DFT results

1. NaV2Cr3O8 (space group Cm): r2SCAN largest spin moment on one atom 2.860 μB
2. Ho3Co11B4 (space group P6/mmm): PBE formation energy -0.38 eV/atom
3. Al$_{2}$AgNi$_{2}$ (space group R$\bar{3}$m, No. 166): PBEsol (remark: doubtful) lattice constant c 30.59 Å
4. ordered AlP$_{0.5}$As$_{0.5}$ (space group R3m, No. 160): LDA elastic constant C13 41.43 GPa, elastic constant C33 160.9 GPa, elastic constant C44 40.42 GPa
5. Al$_{2}$FeF$_{9}$ (space group P$\bar{3}$m1, No. 164), +2% (0001) biaxial strain, out-of-plane dimension fixed: PBE magnetic moment 0.42 μB/atom
6. CdPb$_{3}$Te$_{4}$ (space group P4/mmm, No. 123): GFN1-xTB (tight binding) energy relative to the Imma order 5.876 meV/atom
7. Hg$_{6}$CdCaS$_{8}$ (space group P$\bar{4}$2m, No. 111), at a pressure of 8 GPa: PBE change in volume -11.51 %
8. Ir$_{2}$TiHfSi$_{4}$ (space group Pm, No. 6), at a pressure of 3 GPa: MACE-MPA-0 (machine-learned potential) (remark: doubtful: it relaxed to a cell whose proportions differ from the given one's by over 8%) volume 14.5 Å³/atom